DFT results

According to r2SCAN+rVV10, a surface O atom (bonded to 2 La, and to C of the adsorbate; accepting an H bond from O; level with the adsorbate-free surface's top heavy atom) beside intact adsorbed hexafluoroacetylacetone (enol) on hydroxylated hexagonal La₂O₃(0001) with a surface OH concentration of 10.0 × 10¹⁴ cm⁻² (0.83 nm⁻² coverage) (remark: one of several forms of this termination; the surface is metastable, as it has a lower form; a bond of the surface opens) has a shortest O–La bond length of 2.59 Å, a largest bond length d(O–La) of 2.64 Å, an O–C bond length to the adsorbate of 1.38 Å and a H···acceptor distance of the hydrogen bond accepted from O of 1.66 Å.